First-principles data

1. F occupying the oxygen site in underdense a-InGaZnO₄ (ρ = 5.24 g cm⁻³), average over sites: HISS (remark: a learned potential made the glass; not checked against measurements) Fermi level, counted upwards from the conduction band minimum, at which the ion takes two electrons and parts into a neutral O vacancy and a distant ion (charge +1) 0.18 eV
2. amorphous InGaZnO_x (In/Ga/Zn molar ratio 1/1/2), O atom (bonded to 2 In and 1 Ga; 3.90 Å from the defect) at an O vacancy holding one H (charge +1; as H on metal; the missing O was bonded to 1 Ga and 2 Zn; nearest metals Ga at 1.9 Å, Zn at 1.9 Å, Zn at 2.5 Å, Ga at 3.3 Å and Zn at 3.4 Å): r2SCAN meta-GGA (remark: such values missed their lab check; a learned potential made the glass) C_Q(¹⁷O) 5.12 MHz, η (EFG) 0.58
3. dissociation of adsorbed Al(CH₃CH(CH₂)CH₃)2Cl into adsorbed Al(CH₃CH(CH₂)CH₃)2 and Cl on Al-terminated NiAl(100): harmonic transition-state theory on optB88-vdW//rev-vdW-DF2 (remark: the same calculation in rev-vdW-DF2 missed its lab check on barriers) log10 k_fwd (s⁻¹) at 200 °C 10.7, log10 k_fwd (s⁻¹) at 300 °C 11.1, log10 k_fwd (s⁻¹) at 400 °C 11.4, log10(k_rev/s⁻¹) at 300 °C, per site at unit coverages 9.9, log10 of the probability of reaction per surface impingement from the gas at 300 °C 0.0
4. magnesia (MgO) (No. 225), Tc_Mg, charge +3, spin 1, about D4h symmetry, nucleus: Tc with 6 O at 1.93 to 2.01 Å, part of the defect and with the most spin: DD-PBE0 on HSE06 geometries spin density integrated over the atom's Voronoi cell 1.579 electrons
5. amorphous InGaZnO_x (In/Ga/Zn molar ratio 3/2/1), In atom (with a share of the trapped electrons; neighbours O at 2.13, 2.19, 2.21, 2.28 and 2.41 Å; nearest metal Ga at 2.63 Å; 1.92 Å from the defect) at an O vacancy (charge 0; the missing O was bonded to 1 In and 2 Ga; nearest metals Ga at 1.5 Å, In at 1.9 Å, Ga at 2.2 Å, Ga at 3.4 Å and Ga at 3.5 Å): HSE06 on r2SCAN geometries (remark: such values missed their lab check, which had only other elements; a learned potential made the glass) ¹¹⁵In quadrupole coupling C_Q (eQV_zz/h) -249 MHz, η (EFG) 0.57
6. adlayer of chd on Al/Ru-terminated RuAl(110), 1.77 nm² cell, chd: 1,3-cyclohexadiene: rev-vdW-DF2 (remark: not checked against measurements) integral adsorption energy per adsorbate at 0.6 nm⁻² (negative if bound) -2.12 eV, integral adsorption energy per adsorbate at 1.1 nm⁻² (negative if bound) -2.16 eV, integral adsorption energy per adsorbate at 1.7 nm⁻² (negative if bound) -2.15 eV, integral adsorption energy per adsorbate at 2.3 nm⁻² (negative if bound) -2.16 eV, integral adsorption energy per adsorbate at 3.4 nm⁻² (negative if bound) -1.49 eV, integral adsorption energy per adsorbate at 3.9 nm⁻² (negative if bound) -1.29 eV
7. lone Pd adatom on Ti-terminated TiN(111) with nothing else adsorbed: r2SCAN+rVV10 (remark: this method missed its lab check on metal adatoms; the slab's magnetism may be an artefact) adsorption energy referenced to the isolated gas-phase atom (negative if bound) -5.008 eV
8. In-Ga-O in the amorphous phase (In:Ga at. ratio 1:1), Ga atom (bonded to 4 O at 1.79 to 1.89 Å) (the lower in coupling of 2 such), sample 5, generated by quenching, no defect introduced: r2SCAN with semicore states (remark: such values missed their lab check; a learned potential made the glass) ⁷¹Ga C_Q -22.7 MHz
9. Mo(La) Σ3 (112)/[11̄0] symmetric tilt grain boundary, bcc Mo host with La at the boundary, 1 solute atom per 0.73 nm²: r2SCAN meta-GGA (remark: not checked against measurements) ΔE_seg,FS from substitutional bulk Mo, minimum-energy site on either fracture surface, negative if bound -4.91 eV
10. In-Zn-O in the amorphous phase (In:Zn at. ratio 2:1), In atom (with a share of the trapped electrons; neighbours O at 2.14, 2.23 and 2.45 Å; H at 1.97 Å; nearest metal In at 3.24 Å; 1.52 Å from the defect) at an O vacancy with one H 3.1 Å away (charge -1; as H on metal; the missing O was bonded to 3 In; the metals nearest to the vacant site are In at 1.5 Å, In at 2.1 Å, In at 2.4 Å, Zn at 2.4 Å and In at 3.6 Å): LAK on r2SCAN geometries (remark: such values missed their lab check, which had only other elements; a learned potential made the glass; it may ionize in a larger cell; metals trap two of the electrons, and in HSE06 such forms are almost never as stable as charge +1; includes a lasting rearrangement of the glass) ¹¹⁵In quadrupole coupling C_Q (eQV_zz/h) 189 MHz, η (EFG) 0.64
11. clean InP(110), reaction PH2C(CH3)3(g) → PHC(CH3)3* + H* (dissociative adsorption; PHC(CH3)3 goes to the In atom and H to the P atom) at two top atoms that face each other across a trough (bare In and bare P), 1.47 nm² cell: r2SCAN+rVV10 (remark: not checked against measurements) pre-reaction adsorption energy (negative = energetically favorable) -1.17 eV, reaction energy relative to the separated reactants -0.61 eV
12. polar Pca2₁ HfO₂ with cation-site fractions of 3.12% Sr and 3.12% W, zero stress, one Hf₃₀SrWO₆₄ SQS supercell, coherent switching path through the t-phase: DFT (PBEsol) (remark: not checked against measurements; the tetragonal structure is distorted) energy of the switched state relative to the initial state, with the dopant sites unchanged -5.8 meV per formula unit, P_s along c (ΔP/2) 53.2 μC cm⁻²